Calculated properties

HSE06+D3(BJ) gives an O vacancy near the interface of amorphous SiO2 on single-layer MoS2 (d_int = 1.8 Å (in a-SiO2, from interface #1)) (remark: one site in one model; shallow levels aren't counted; includes a wider rearrangement of the stack) a q_stable at EF = EV(monolayer MoS2) of 2 e and a stable defect charge at EC − EF = 0 in 1L MoS2 of 0.00 e.

PBEsol on r2SCAN+rVV10 geometries gives an unsupported (-111) nanosheet comprising 6 cationic layers of m-Hf0.5Zr0.5O2 (P21/c) (Hf and Zr in alternate planes, with 2 H2O taken up on each face, doped with 1 Ti for Hf per 44 Å² cell, dopants in the outermost cation layer at the face with the higher vacuum level before doping) (remark: not checked against measurements) a ΔE_sol (host + rutile TiO2 → doped host + monoclinic HfO2) of 0.148 eV per Ti.

RPBE-D3//r2SCAN+rVV10 gives hexafluoroacetylacetone (enol) adsorbed on hydroxylated rutile SnO2(110), with 4.7 terminal OH and 4.7 bridging OH per nm² (coverage 0.78 per nm², intact) (remark: not checked against measurements; depends on the slab's thickness) an adsorption energy (negative if bound) of -0.53 eV.

PBE0-D3(BJ)/SMD//B3LYP-D4 gives aqueous Si-O scission with HF as the etching species (SiF3-OSiH3 cluster for SiO2) (1 extra explicit H2O, 1 M etchant, associative mechanism) (remark: this method missed its lab check) a largest free energy barrier at 25 °C measured from the reactants or any preceding minimum of 66.2 kJ mol⁻¹ and a log10 of the per-bond transition state theory rate in s⁻¹ at 25 °C in 1 M etchant of 1.2.

r2SCAN+rVV10 predicts that Pt(MeCp)Me3 adsorbed on Si(100)-(2×1), with one NH2 and one H on each dimer, and every NH2 on the same side of the row (non-dissociative adsorption, θ = 0.85 nm⁻²) has a distortion energy of the surface on adsorption of 0.01 eV, an adsorbate distortion energy of 0.02 eV, an E_int between the deformed adsorbate and surface of -0.68 eV and a nonlocal vdW term of the adsorption energy of -0.46 eV.

HSE06 (partly with r2SCAN force constants) + T-matrix and Boltzmann transport predicts that Na_{Ga} in gallium(III) nitride (defect charge +1, spin moment 3 μB, concentration 1·10²⁰ cm⁻³, neglecting scattering by free electrons and holes) (remark: the same calculation in r2SCAN missed its lab check on dopants that give free carriers; leaves out scattering by the defect's spin or reorientation; the change in the bonds probably reaches beyond the atoms calculated; from a small supercell, whose images affect the defect strongly) has a ⟨τph-def⁻¹⟩ at 1 THz (mass difference only) of 0.019 ns⁻¹, a ⟨τph-def⁻¹⟩ at 1.5 THz (mass difference only) of 0.093 ns⁻¹, a ⟨τph-def⁻¹⟩ at 2 THz (mass difference only) of 0.29 ns⁻¹, a ⟨τph-def⁻¹⟩ at 3 THz (mass difference only) of 1.4 ns⁻¹, a ⟨τph-def⁻¹⟩ at 4 THz (mass difference only) of 4.7 ns⁻¹ and a ⟨τph-def⁻¹⟩ at 6 THz (mass difference only) of 36 ns⁻¹.

r2SCAN predicts that cleavage through a sheet of Te on Mo sites in the (100) plane of Mo in Im-3m (2.52 Te per nm² or 1 per 4 primitive cells of the plane, neutral cell, cut between atomic planes 1.58 Å apart) (remark: not checked against measurements; r2SCAN probably overstates the clean faces' magnetism) has a rigid ΔW_sep per Te atom (doped minus pure crystal) of -3.57 eV, a σ_max of the rigid traction–separation curve of 34.9 GPa and a peak traction change Δσ_max/σ_max,0 relative to the pure crystal of -18.5 %.

r2SCAN+rVV10 on rev-vdW-DF2 geometries gives an ordered monolayer of the thiol C6H5F9S (R-SH → RS* + ½ H2, R = 1H,1H,2H,2H-perfluorohexyl) on bare (0001)-oriented cobalt surface (3.17 molecules per square nanometre, with 1 in the computational cell) (remark: not checked against measurements) a monolayer formation energy per molecule from the uncoated substrate and the vapor (negative values favorable) of -2.16 eV and a Φ_bare of 5.14 eV.

r2SCAN predicts that a freestanding NW (wire axis ∥ [100], D = 0.83 nm) of zirconium disilicide in Cmcm (12 atoms/cell, cell formula Zr4Si8, 300 K, I ∥ wire axis) (remark: not checked against measurements; partly reconstructed from the ideal cut) has a Sharvin conductance at a Fermi-level offset of -0.2 eV of 1.84 G₀, a Sharvin conductance at a Fermi-level offset of -0.1 eV of 2.10 G₀, a Sharvin conductance at a Fermi-level offset of +0.1 eV of 2.04 G₀ and a Sharvin conductance at a Fermi-level offset of +0.2 eV of 2.76 G₀.

HSE06 on r2SCAN geometries gives an In atom (bonded to 5 O; 2.44 Å from the defect) at an O vacancy (charge +2; the missing O was bonded to 2 In and 2 Zn; nearest metals Zn at 2.0 Å, In at 2.4 Å, Zn at 2.6 Å, In at 2.9 Å and Zn at 3.3 Å) in amorphous In-Zn oxide (In:Zn = 1:5) (remark: such values missed their lab check, which had only other elements; a learned potential made the glass; the sign means little, as η is near 1) a ¹¹⁵In NMR quadrupolar coupling parameter C_Q of -296 MHz.

PBE0-D3(BJ)/SMD//B3LYP-D4 with 12 explicit outer waters gives the reaction [Ru(OH)4(H2O)2] + C2H4O2 ⇌ [Ru(C2H3O2)(OH)3(H2O)2] + H2O in aqueous solution (ligand, in any protonation state: acetate) (remark: not checked against measurements, and ωB97M-V/SMD's mean absolute error on binding constants is 2.5 log units) a log_10 K (25 °C) of 2.1.

HISS gives Nb_{Al} in sapphire (aluminium oxide) (M_tot = 2 μ_B at q = 0, M_tot = 3 μ_B at q = -1) (remark: such barriers missed their lab check, and real ones can be far lower) a classical electron capture barrier at charge 0 from the configuration coordinate diagram of 0.50 eV and a Marcus activation energy for electron capture by the defect in charge state 0 of 0.46 eV.

r2SCAN+rVV10//rev-vdW-DF2 gives the elementary step SiH2I2* → SiH2I* + I* on TaSi2(10-12) (Si termination) with N(CH3)2 pre-adsorbed at 3.9 per nm² (in-plane cell area 1.53 nm²) (remark: the same calculation in rev-vdW-DF2 missed its lab check on clean surfaces' barriers; the layer rearranges into a higher form than its reference, and a lower one may exist; only an estimate, as no saddle converged; it binds differently on the clean surface) a ΔETS relative to the clean surface (gas-phase reference for both) of 1.40 eV.

harmonic transition-state theory on rev-vdW-DF2 gives HCOOH* dissociation into HCO* and OH* on Ru(0001) with 2.0 preadsorbed CH2CHCHCH2 per nm² (in-plane cell area 1.02 nm²) (remark: this method missed its lab check on clean surfaces' barriers; an adsorbed state may be short-lived) a log10 of the backward rate constant in site⁻¹ s⁻¹ at 300 °C and unit coverages of 4.7.

r2SCAN + T-matrix and Boltzmann transport predicts that Br on O's site in ZnInGaO4 in R3m (ordered model, (1 Ga + 3 Zn)-coordinated O site, charge +1, no free-carrier scattering, 1e20 defects/cm³) (remark: this method missed its lab check on dopants that give free carriers; the real, disordered material conducts heat much less well) has a ⟨τph-def⁻¹⟩ at 0.5 THz (mass difference only) of 0.0051 ns⁻¹, a ⟨τph-def⁻¹⟩ at 1 THz (mass difference only) of 0.089 ns⁻¹, a ⟨τph-def⁻¹⟩ at 1.5 THz (mass difference only) of 0.56 ns⁻¹, a ⟨τph-def⁻¹⟩ at 2 THz (mass difference only) of 2.3 ns⁻¹, a ⟨τph-def⁻¹⟩ at 3 THz (mass difference only) of 14 ns⁻¹ and a ⟨τph-def⁻¹⟩ at 4 THz (mass difference only) of 27 ns⁻¹.

RPBE-D3//r2SCAN+rVV10 gives H2 on the aminated (001) surface of monoclinic HfO2, carrying 3.8 bridging NH2 and 3.8 bridging OH groups per nm² (non-dissociative adsorption, θ = 0.95 nm⁻²) (remark: not checked against measurements; the surface is metastable, as it has a lower form) an adsorption energy (negative if bound) of -0.13 eV.

optB88-vdW on rev-vdW-DF2 geometries gives an ordered monolayer of the phosphonic acid C4H11O3P (R-PO(OH)2 → RPO3H* + ½ H2, R = butyl) on bare (111)-oriented aluminum surface (4.84 molecules per square nanometre, with 1 in the computational cell) (remark: not checked against measurements; noisy by about 0.05 eV) a Φ_bare of 4.26 eV.

HSE06 predicts that an O vacancy near the interface of amorphous Al2O3 on the (001) surface of bixbyite In2O3 (5.1 Å from interface 2 in a-Al2O3, coordinated by 3 Al) (remark: one site in one model; a nearby site is lower; a lower state of another sort isn't counted; the defect moves or rebonds away from this site; a lower structure may be missing; this method missed its lab check) has a defect effective U parameter centered on charge state +1 of -0.86 eV.

LAK on r2SCAN geometries gives an O atom (bonded to 4 In; to 3 In without the defect; 3.37 Å from the defect) at interstitial H (charge -1; as a hydroxyl; nearest metals In at 2.5 Å, In at 2.7 Å, In at 2.8 Å, In at 3.2 Å and In at 3.3 Å) in amorphous mixed oxide of indium, gallium and zinc in the atomic proportions 4:1:1 (remark: such values missed their lab check; a learned potential made the glass; metals trap two of the electrons, and in HSE06 such forms are almost never as stable as charge +1; includes a lasting rearrangement of the glass; the sign means little, as η is near 1) a ¹⁷O QCC (C_Q) of 2.10 MHz.

PBEsol predicts that Sn at the Rh(111)/TiN(111) coincidence interface with Ti-terminated TiN (areal solute density 1/1.00 nm⁻², commensurate 16:13 surface cells, θ = 13.9°, ε(TiN) = -0.4%, -0.4%) (remark: the same calculation in r2SCAN missed its lab check; an idealized interface, with no sites tried inside the TiN; the conductor would break within itself first) has an effect of solute on work of separation, per solute atom, Rice-Wang (positive = cohesion-enhancing, negative = embrittling), TiN-side fracture surface carrying the solute of -0.09 eV.

HSE06 on r2SCAN+rVV10 geometries gives α-PbO2-type TiO2 with 3 Sb for Ti and 1 Li for Ti in 16 formula units (lowest arrangement found, stress-free, space group C2) (remark: not checked against measurements; the α-PbO2-type cell's phonons weren't tested) a calculated band-gap energy of 3.94 eV.

r2SCAN gives an O atom (neighbours Ga at 1.83 Å (which has 4 O), Zn at 1.98 Å (5 O), In at 2.12 Å (5 O); 3.23 Å from the defect) at an O vacancy holding one H (charge 0; as H on metal; the missing O was bonded to 1 In, 1 Ga and 1 Zn; nearest metals In at 1.9 Å, Ga at 1.9 Å, Zn at 2.3 Å, Ga at 3.5 Å and Ga at 3.7 Å) in amorphous In-Ga-Zn oxide (In:Ga:Zn = 1:4:1) (remark: a learned potential made the glass; it may ionize in a larger cell; this form is never the stable one in HSE06) a spin-up minus spin-down s-electron count in the atomic PAW sphere of 0.007 electrons and an atomic p spin population (PAW sphere) of 0.031 electrons.

HSE06 on r2SCAN geometries predicts that an O atom (bonded to 1 In and 2 Ga at 1.81 to 2.10 Å) in amorphous In-Ga oxide (In:Ga = 1:1) (defect-free, quenched sample 6) (remark: such values missed their lab check; a learned potential made the glass) has a ¹⁷O QCC (C_Q) of 5.36 MHz.

HSE06 gives Pd_{Al} in aluminium nitride (charge state -3) (remark: from a small supercell, whose images affect the defect strongly; rough, as an atom is too loosely held to be harmonic) a spring constant along the Pd–N axis for each of the 2 nearest N atoms of 5.5 eV/Å² and a Pd–N stretching force constant for the 3rd to 4th nearest N atoms of 2.6 eV/Å².

HSE06 (relaxed in HSE06) gives a single H substituting for one O in amorphous In–La oxide of composition In:La = 5:1 (site-averaged, Fermi level at the conduction band minimum (n-type limit), ½O2 and ½H2 references) (remark: a learned potential made the glass; not checked against measurements) an E_form, charge state +1 of 2.99 eV.

ωB97M-V//ωB97X-D3(BJ) predicts that gaseous S(NHMe) (name: (methylamido)sulfur) (remark: not checked against measurements) has an adiabatic electron affinity of 1.08 eV.

r2SCAN predicts that BP (F-43m) with Be on 1.56% of the B sites (6.7×10²⁰ cm⁻³) (periodic array of neutral dopants, at the undoped r2SCAN lattice) (remark: not checked against measurements) has a direction-averaged linear strain of the lattice at zero stress of 0.127 %, a Δa/a per unit doping concentration of 1.90 Å³ and a calculated bandgap variation arising from impurity-induced lattice strain alone of 0.005 eV.

HSE06 predicts that Cr_{i} in luzonite Ga3AlAs4 in P-43m (ordered alloy) has a nearest-neighbor Cr-Ga distance (charge state +2) of 2.65 Å.

r2SCAN predicts that an O atom (bonded to 3 In and 1 Ga; 3.38 Å from the defect) at interstitial H (charge -1; as a hydroxyl; nearest metals Ga at 2.5 Å, In at 2.7 Å, In at 2.8 Å, In at 3.0 Å and Ga at 3.0 Å) in amorphous mixed oxide of indium, gallium and zinc in the atomic proportions 2:3:1 (remark: such values missed their lab check; a learned potential made the glass; it may ionize in a larger cell; metals trap two of the electrons, and in HSE06 such forms are almost never as stable as charge +1) has a ¹⁷O QCC (C_Q) of -3.40 MHz and a η (EFG) of 0.63.

PBEsol on HSE06 geometries predicts that the H_{i}–Sc_{Hf} pair in hafnium zirconate in Pc (polar orthorhombic phase, Hf and Zr in alternate (001) planes, charge +1, spin 1/2, about C1 symmetry, nucleus: O with 1 Hf at 2.03 Å, 1 Sc at 2.11 Å and 1 Zr at 2.16 Å, 2.65 Å from the atom with the most spin) (remark: the sign means little, as η is near 1) has an eQV_zz/h at the ¹⁷O nucleus of 1.04 MHz.

RPBE on rescaled r2SCAN geometries predicts that an additional Br atom in a-Ti35Si22N43 (in one cell, at the highest saddle of the easiest endless path, with nearby atoms Ti 2.40, Ti 2.42, Ti 2.44, N 2.57, Ti 2.59, N 2.71, Ti 2.74 Å away, without zero-point energy) (remark: not checked against measurements; a site's energy may be too low, if the glass itself settled; a saddle's energy may be too low, if the glass itself settled; a most stable site has a host atom moved to another place, and a lower one may have been missed; for H in metallic glasses such barriers are mostly above the measured ones; a learned potential made the glass) has a diffusion activation energy of 4.72 eV.

HSE06 (relaxed in HSE06) predicts that an interstitial O2 molecule in 3:1:1 amorphous In-Ga-Zn oxide (ratio In:Ga:Zn) (remark: a learned potential made the glass; not checked against measurements, and a related check on crystals missed) has a standard deviation of the defect transition level between charge states 0 and -2 across sites neighbouring voids of 0.19 eV and a standard deviation of the defect transition level between charge states -1 and -2 across sites neighbouring voids of 0.27 eV.